1. CdSe, (110) thin film, thickness ~9 Å, S replacing the outermost Se atoms: PW91 ionization energy 5.8 eV